Computed values

Calculations on the (010) surface of orthorhombic PtSi (Pnma) (7.3 Å film) with AM05 yield a density of states within about 0.2 eV of the Fermi level of 0.363 states/eV per atom.
Calculations on a nanosheet of r-boron nitride (3 monolayers) with non-SCC DFTB+LJ (tight binding) yield a hole mass (harmonic mean over directions) of 0.653 m_e.
With DFT (PBEsol), we obtain for the point defect $\mathrm{v_{Ge}}^{0}$ in trigonal GeSi$_{5}$ (P3m1) (in the germanium-rich limit, using a cell of 24 atoms) (remark: doubtful: it includes the strain energy of another functional's geometry) a defect formation energy of 3.4 eV.
With r2SCAN+rVV10, we obtain for the point defect $\mathrm{Sn_{In}}$ (site 1 of 2) in 3R-indium monoselenide (1 of 14 replaced) (remark: doubtful: it includes the strain energy of another functional's geometry) a substitution energy of 1.3 eV.
With PET-MAD-S 1.6 (machine-learned potential), we obtain for monoclinic Li$_{2}$PdPt$_{2}$SN$_{8}$ (C2/m) an energy of formation of 0.7 eV/atom.
With PBE+D3(BJ), we obtain for Pt2SSe3 (P2/m) a mean spacing of the layers of 9.596 Å.
Calculations on orthorhombic ordered InP$_{0.25}$Sb$_{0.75}$ (Amm2) with DFT (PBE) yield a volume of 34 Å³/atom.
Calculations on a nanosheet of gray arsenic (1 layer thick) with r2SCAN+D3(BJ) yield a computed smallest direct gap of 2.478 eV. In experiments on bulk As (orthorhombic, Cmce), the band gap is 0.3 eV (approximate, electrical gap, conductivity vs temperature).
Calculations on orthorhombic ordered PdGe$_{0.5}$Si$_{0.5}$(100) (Pmn2$_{1}$) (3.5 Å slab) with DFT (PBE) yield a work function of 4.5 eV.
Calculations on wurtzite silicon carbide(10$\bar{1}$0) (film thickness: 8.0 Å, termination: H) with HSE06@PBE yield a computed band gap of 4.0 eV. Experimentally, bulk SiC (2H, P63mc) has a band gap of 3.2 eV.
With DFT (PBE), we obtain for the point defect $\mathrm{Bi_{Ta}}$ in hexagonal TaMo$_{3}$N$_{4}$ (P$\bar{6}$m2) (1 of 4 replaced) (remark: doubtful: it includes the strain energy of another functional's geometry) a substitution energy of 8.1 eV.
Calculations on PbSrNb2O6 (Cmmm) with r2SCAN meta-GGA yield a density of states within about 0.4 eV of the Fermi level of 0.301 states/eV per atom.